Simulation summary

F6 Pb1 Zn1 in R$\bar{3}$, No. 148 by DD-RSH-CAM -> computed direct gap E$_g$,dir 7.529 eV